DFT results

Q: What does r2SCAN give for EuScAs (No. 139)?
A: The permittivity at 633 nm (ε1) is 7.5 and the permittivity at 633 nm (ε2) is 7.3.

Q: What does HSE06 give for C<sub>10</sub>H<sub>16</sub>CdN<sub>2</sub>O<sub>4</sub>S<sub>4</sub> (No. 2)?
A: The calculated least direct gap is 5.39 eV and the calculated band gap with spin-orbit coupling is 5.39 eV.

Q: What does r2SCAN give for La3Cu4Si4 (Immm)?
A: The unscreened plasma energy of free electrons is 3.21 eV, the least unscreened plasma energy over polarisations is 2.35 eV, the lowest plasmon is 14.26 eV, the sunlight absorbed by an opaque piece is 49 %, the daylight through a 10 nm film is 30 % and the width of hyperbolic range is 0.00 eV.

Q: What does r2SCAN give for FeNiPt<sub>2</sub> (No. 123)?
A: The states at the Fermi level per eV per atom of its element (Fe 3d) is 0.51, the states at the Fermi level per eV per atom of its element (Ni 3d) is 0.72 and the states at the Fermi level per eV per atom of its element (Pt 5d) is 0.31.